First-principles data

sellaite (MgF$_{2}$), niobium substitutional on magnesium
functional: r²SCAN
remark: the spin is unsure
on-site magnetic moment of Nb in the 0 charge state, integrated over the PAW sphere: 2.31 Bohr magnetons